First-principles data

YLaO₃(211̄) slab in C2
functional: r2SCAN meta-GGA
γ_surf: 0.86 J m⁻²

Os₂HfSc(331) slab in Fm3̄m
functional: r2SCAN meta-GGA
γ_surf: 2.81 J m⁻²

LaNbNi2Si2 in P-6m2, (10-12) surface, no spin
functional: r2SCAN meta-GGA
γ_surf: 1.75 J m⁻²

MnGeN₂(110) slab in Pna2₁
functional: r2SCAN meta-GGA
remark: may be polar
γ_surf: 1.72 J m⁻²

InSc₃O₂(001) slab in Pmmn
functional: r2SCAN meta-GGA
γ_surf: 1.06 J m⁻²

LaCa₂GeS₄Cl₃(010) slab in Cmc2₁
functional: r2SCAN meta-GGA
γ_surf: 0.30 J m⁻²

Hf₇BiO₁₆(001) slab in P1
functional: r2SCAN meta-GGA
γ_surf: 1.22 J m⁻²

Ti₅Si₄(111) slab in P4₁2₁2
functional: r2SCAN meta-GGA
γ_surf: 2.23 J m⁻²

CrSrO₃(111) slab in P4/mmm
functional: r2SCAN meta-GGA
γ_surf: 0.98 J m⁻²

ZrCaSb₂(011̄2) slab in P3̄m1
functional: r2SCAN meta-GGA
γ_surf: 0.74 J m⁻²

Zr₅O₂(221̄) slab in C2/c
functional: r2SCAN meta-GGA
γ_surf: 1.80 J m⁻²

Ca₂LiIBr₂ClF(100) slab in P2₁/m
functional: r²SCAN+rVV10
γ_surf: 0.18 J m⁻²